Q: What does PBEsol give for Y4Ir2AgAuC2 [I4/mmm]?
A: The energy of formation is -0.6 eV/atom.

Task: estimate the r²SCAN+SOC result for VZrTa2Ge2 [I4mm].
Answer: volume 17 Å³/atom

Task: estimate the rSCAN result for CaMg2PAs [P3m1] (remark: doubtful: it includes the strain energy of another functional's geometry).
Answer: energy of formation -1.1 eV/atom

Q: What does PET-OMat-S (machine-learned potential) give for GaAl<sub>3</sub>N<sub>3</sub>As [Pm, monoclinic] ([100] axis strained by +1.6%, remaining dimensions unchanged)?
A: The energy relative to the unstrained cell is 2.792 meV/atom and the uniaxial stress, positive in tension is 4.145 GPa.

Q: What does PBEsol give for FrPtF<sub>6</sub> [R-3m, rhombohedral] (under biaxial strain of +1% in the (0001) plane)?
A: The lowest optical phonon at the zone centre (negative if imaginary) is 36.77 cm⁻¹.

Task: estimate the r2SCAN result for Hg5Se4Te [R-3m] (remark: without LO-TO splitting).
Answer: top optical phonon 135 cm-1

Q: What does HSE06 give for NbSi5C6 [P3m1]?
A: The density of states within about 0.4 eV of the Fermi level is 0.146 states/eV per atom.

Task: estimate the PBEsol result for ordered AgAlS<sub>0.5</sub>Se<sub>1.5</sub> [C2, monoclinic].
Answer: volume 23 Å³/atom

Q: What does PBEsol give for ordered In<sub>0.75</sub>Al<sub>0.25</sub>Sb<sub>0.25</sub>As<sub>0.75</sub> [Amm2, orthorhombic]?
A: The lowest optical phonon at the zone centre (negative if imaginary) is 38.68 cm⁻¹.

Task: estimate the PET-OMat-S (machine-learned potential) result for LaCuMnGe2 [I-4m2].
Answer: lowest optical phonon at the zone centre (negative if imaginary) 83.97 cm⁻¹

Task: estimate the HSE06+D3 result for NaAlP<sub>2</sub>Se<sub>4</sub>S<sub>2</sub> [P1, triclinic].
Answer: volume 24 Å³/atom

Task: estimate the HSE06 result for ordered Cd<sub>0.25</sub>Hg<sub>0.25</sub>Zn<sub>0.5</sub>Te<sub>0.25</sub>Se<sub>0.75</sub> [Cm, monoclinic].
Answer: highest zone-centre vibration of the computed cell 205.6 cm⁻¹ and energy of mixing from CdHgZn2Te4 and CdHgZn2Se4 in the Cm structure 2.626 meV/atom